First-principles data

* NH₂ on Ru(0001) with 1.9 preadsorbed MeCp ligands per nm², 1.59 nm² cell: optB88-vdW//rev-vdW-DF2 (remark: the same calculation in rev-vdW-DF2 missed its lab check on clean surfaces; the clean surface's cell may differ in width) change in adsorption energy from the clean surface (positive if weaker) 0.17 eV